gaseous Zr(O)H2 (name: dihydridooxozirconium) was studied in ωB97M-V//ωB97X-D3(BJ), where its adiabatic electron affinity Eea equals 1.31 eV.
Within B2GP-PLYP-D3(BJ)//ωB97X-D3(BJ), gaseous Hf(CF3)(NMe2)3 (name: tris(dimethylamido)(trifluoromethyl)hafnium) (remark: not checked against measurements; the ion is at best metastable; a dipole-bound anion wouldn't show in this basis) is found to have an adiabatic electron affinity Eea of -0.26 eV.
Within ωB97M-V//ωB97X-D3(BJ), gaseous Cr(CO)(NO) (name: carbonyl(nitrosyl)chromium) (remark: not checked against measurements; spin-contaminated; a ground state's spin is unsure) is found to have an adiabatic electron affinity Eea of 0.92 eV.
gaseous CuO2 (name: copper dioxide) was studied in ωB97M-V//ωB97X-D3(BJ) (remark: the double hybrid and the other functionals disagree; a ground state's spin is unsure), where its adiabatic electron affinity Eea equals 3.33 eV.
gaseous Zn(allyl)2 (name: bis(allyl)zinc) was studied in ωB97M-V//ωB97X-D3(BJ) (remark: not checked against measurements), where its adiabatic electron affinity Eea equals 0.02 eV and its vertical detachment energy of the anion equals 0.77 eV.
Within r2SCAN-D4//ωB97X-D3(BJ), gaseous CuCl2 (name: copper dichloride) (remark: the double hybrid and the other functionals disagree) is found to have an adiabatic electron affinity Eea of 3.77 eV.
Within CCSD(T)//ωB97X-D3(BJ), gaseous NiO2 (name: nickel dioxide) (remark: a large triples correction; a ground state's spin is unsure) is found to have an adiabatic electron affinity Eea of 3.66 eV.
gaseous ScCl3(NCMe) (name: (acetonitrile)trichloroscandium) was studied in r2SCAN-D4//ωB97X-D3(BJ) (remark: not checked against measurements), where its AEA (anion rearranges) equals 1.61 eV and its vertical detachment energy of the isomerized anion equals 3.32 eV.
gaseous AsMe2(OtBu) (name: (tert-butoxy)dimethylarsine) was studied in ωB97M-V//ωB97X-D3(BJ) (remark: not checked against measurements; the ion is at best metastable), where its adiabatic electron affinity Eea equals -0.62 eV and its vertical detachment energy of the anion equals 1.20 eV.
Within r2SCAN-D4//ωB97X-D3(BJ), gaseous Hf(GeH3)(NMe2)3 (name: tris(dimethylamido)(germyl)hafnium) (remark: not checked against measurements; the ion is at best metastable; a dipole-bound anion wouldn't show in this basis) is found to have an adiabatic electron affinity Eea of -0.09 eV.
gaseous CuCp(CO) (name: carbonyl(cyclopentadienyl)copper) was studied in CCSD(T)//ωB97X-D3(BJ) (remark: not checked against measurements; the ion is at best metastable), where its adiabatic electron affinity Eea equals -0.36 eV and its vertical detachment energy of the anion equals 0.68 eV.
Within CCSD(T)//ωB97X-D3(BJ), gaseous Fe(CO)2(NO) (name: dicarbonyl(nitrosyl)iron) (remark: not checked against measurements; a ground state's spin is unsure) is found to have an adiabatic electron affinity Eea of 1.84 eV and a vertical detachment energy of the anion of 2.10 eV.
Within ωB97M-V//ωB97X-D3(BJ), gaseous Zr(iPr)3 (name: triisopropylzirconium) (remark: not checked against measurements) is found to have an AEA (anion rearranges) of 0.36 eV.
gaseous Mo(CO) (name: carbonylmolybdenum) was studied in PBE0-D3(BJ)//ωB97X-D3(BJ) (remark: a ground state's spin is unsure), where its adiabatic electron affinity Eea equals 0.74 eV.
gaseous Ga(OH)(Me-amd)2 (name: bis(N,N'-dimethylacetamidinato)(hydroxo)gallium) was studied in r2SCAN-D4//ωB97X-D3(BJ) (remark: not checked against measurements; the ion is at best metastable; a dipole-bound anion wouldn't show in this basis), where its AEA (anion rearranges) equals -0.01 eV.
gaseous Mo(EtCp)2 (name: bis(ethylcyclopentadienyl)molybdenum) was studied in ωB97M-V//ωB97X-D3(BJ), where its adiabatic electron affinity Eea equals 0.47 eV.